Calculated properties

The As–vacancy pair (AsC–VC) in C (space group Fd3̄m, no. 227) (total spin moment of 2 μB in the +1 charge state and 1 μB in the 0 charge state) was studied in r2SCAN (remark: this method missed its lab check), where its ε(+1/0) − Ev equals 0.23 eV and its Ec − ε(+1/0) equals 4.13 eV.